Simulation summary

r2SCAN+rVV10 on rescaled r2SCAN geometries run on hexagonal C₂SiTi₃ (space group P6₃/mmc, #194), H at a vacancy trap on the C sublattice, nearest neighbors of H: 6 Ti (remark: not checked against measurements) finished: Eb of interstitial H to the vacancy (no ZPE, Eb > 0 for attraction) = 1.28 eV, energy released when the vacancy captures an interstitial H atom (positive if exothermic, with r²SCAN zero-point correction) = 1.25 eV